Computed values

Within GAM, CuInSn (1 1 0) in F-43m (13.4-Å-thick slab) is found to have a workfunction of 4.07 eV.
Within GGA-PBEsol, RuCo2Ag (11-20) in P3m1 (3.9-Å-thick slab) is found to have a workfunction of 4.42 eV.